Computed values

[PBE] ordered In0.5Al0.5N (P3m1, #156): heat of formation = -0.53 eV/atom
[PBE+D3(BJ)] BeBr2 (Ibam): heat of formation = -1.18 eV/atom; vs observed: formation enthalpy = -84.5 kcal/mol (298 K)
[WC] TaNbN2 (P-3m1) (remark: doubtful: it includes the strain energy of another functional's geometry): heat of formation = -1.37 eV/atom
[PET-OMAD-S (machine-learned potential)] Sr3Zn6SbAs5 (P31m): heat of formation = -0.62 eV/atom
[LDA] 1T-CrTe2 (P-3m1, #164) (remark: doubtful: it includes the strain energy of another functional's geometry): heat of formation = -0.07 eV/atom
[r2SCAN] ordered In0.75Ga0.25Te (I-42m, #121): heat of formation = -0.37 eV/atom
[PBE] Cd3 Li1 (Pm-3m, #221): heat of formation = -0.16 eV/atom
[PBE] Al1 In3 P2 Sb2 (Pmm2, #25): heat of formation = -0.17 eV/atom